At the r²SCAN+U level, CsMgVF6 in Imma shows a phonon mean free path at 50% cumulative lattice thermal conductivity at 300 K (BTE, r2SCAN+U) of 1.8 nm and a 4-phonon to total scattering rate ratio τ_4ph⁻¹/τ_tot⁻¹ for heat-carrying modes (phonon BTE, r2SCAN+U, 300 K) of 20.4 %. At the r²SCAN+U level, melilite-type V2CoK2O7 shows a phonon mean free path at 50% cumulative lattice thermal conductivity at 300 K (BTE, r2SCAN+U) of 10.1 nm and a 4-phonon to total scattering rate ratio τ_4ph⁻¹/τ_tot⁻¹ for heat-carrying modes (phonon BTE, r2SCAN+U, 300 K) of 26.5 %. According to r²SCAN+U, NiTa2O6 (nickel tantalate) in P42/mnm, tetragonal has a phonon mean free path at 50% cumulative lattice thermal conductivity at 300 K (BTE, r2SCAN+U) of 16.5 nm and a 4-phonon to total scattering rate ratio τ_4ph⁻¹/τ_tot⁻¹ for heat-carrying modes (phonon BTE, r2SCAN+U, 300 K) of 15.0 %. At the r²SCAN+U level, CrPrTeO6 in P-31c, trigonal shows a phonon mean free path at 50% cumulative lattice thermal conductivity at 300 K (BTE, r2SCAN+U) of 22.6 nm and a 4-phonon to total scattering rate ratio τ_4ph⁻¹/τ_tot⁻¹ for heat-carrying modes (phonon BTE, r2SCAN+U, 300 K) of 4.3 %. According to r²SCAN+U, Ca6MnAlB6O18 in P-1, triclinic has a phonon mean free path at 50% cumulative lattice thermal conductivity at 300 K (BTE, r2SCAN+U) of 6.6 nm and a 4-phonon to total scattering rate ratio τ_4ph⁻¹/τ_tot⁻¹ for heat-carrying modes (phonon BTE, r2SCAN+U, 300 K) of 16.9 %. At the r²SCAN+U level, Ag2Cu2O3 in I41/amd shows a phonon mean free path at 50% cumulative lattice thermal conductivity at 300 K (BTE, r2SCAN+U) of 11.9 nm and a 4-phonon to total scattering rate ratio τ_4ph⁻¹/τ_tot⁻¹ for heat-carrying modes (phonon BTE, r2SCAN+U, 300 K) of 14.9 %. According to r²SCAN+U, MnLiCs2O4 in Cmc21, orthorhombic has a phonon mean free path at 50% cumulative lattice thermal conductivity at 300 K (BTE, r2SCAN+U) of 11.0 nm and a 4-phonon to total scattering rate ratio τ_4ph⁻¹/τ_tot⁻¹ for heat-carrying modes (phonon BTE, r2SCAN+U, 300 K) of 16.3 %. At the r²SCAN+U level, güggenite (MgCu2O3) shows a phonon mean free path at 50% cumulative lattice thermal conductivity at 300 K (BTE, r2SCAN+U) of 94.2 nm and a 4-phonon to total scattering rate ratio τ_4ph⁻¹/τ_tot⁻¹ for heat-carrying modes (phonon BTE, r2SCAN+U, 300 K) of 7.0 %. According to r²SCAN+U, inverse spinel NFO in Imma, orthorhombic has a phonon mean free path at 50% cumulative lattice thermal conductivity at 300 K (BTE, r2SCAN+U) of 176.6 nm, a 4-phonon to total scattering rate ratio τ_4ph⁻¹/τ_tot⁻¹ for heat-carrying modes (phonon BTE, r2SCAN+U, 300 K) of 3.6 % and a fraction of bulk lattice thermal conductivity retained at a grain size of 50 nm (300 K, r2SCAN+U) of 31.1 %. At the r²SCAN+U level, calcite-type vanadium(III) borate shows a phonon mean free path at 50% cumulative lattice thermal conductivity at 300 K (BTE, r2SCAN+U) of 42.8 nm, a 4-phonon to total scattering rate ratio τ_4ph⁻¹/τ_tot⁻¹ for heat-carrying modes (phonon BTE, r2SCAN+U, 300 K) of 3.4 % and a gain in phonon thermal conductivity at 300 K with a single isotope per element (r2SCAN with a Hubbard U) of 0.89 %. At the r²SCAN+U level, V4CoNiO12 in C2, monoclinic shows a phonon mean free path at 50% cumulative lattice thermal conductivity at 300 K (BTE, r2SCAN+U) of 7.0 nm, a 4-phonon to total scattering rate ratio τ_4ph⁻¹/τ_tot⁻¹ for heat-carrying modes (phonon BTE, r2SCAN+U, 300 K) of 25.3 % and a gain in phonon thermal conductivity at 300 K with a single isotope per element (r2SCAN with a Hubbard U) of 0.13 %. At the r²SCAN+U level, Ba2CoSe3O9 in P-1, triclinic shows a phonon mean free path at 50% cumulative lattice thermal conductivity at 300 K (BTE, r2SCAN+U) of 17.7 nm and a 4-phonon to total scattering rate ratio τ_4ph⁻¹/τ_tot⁻¹ for heat-carrying modes (phonon BTE, r2SCAN+U, 300 K) of 19.8 %.